At the rev-vdW-DF2 level, cyclo[C(CH3)CH2CH2CH2CH] ring on Al-terminated D0₂₃-structured ZrAl3(110) shows a nearest-neighbour C_ads–Al_surf distance of 2.02 Å and a maximum C-C bond length within the adsorbate of 1.56 Å.
At the rev-vdW-DF2 level, CH2CCHNH2 adsorbed on Al/Cu-terminated θ-CuAl2(101) shows a nearest-neighbour C_ads–Al_surf distance of 2.03 Å, a nearest-neighbour C_ads–Cu_surf distance of 2.20 Å, a nearest-neighbour N_ads–Al_surf distance of 2.02 Å, a longest intra-adsorbate C-H bond length of 1.10 Å, a maximum C-C bond length within the adsorbate of 1.49 Å and a C–N bond length in the adsorbate of 1.48 Å.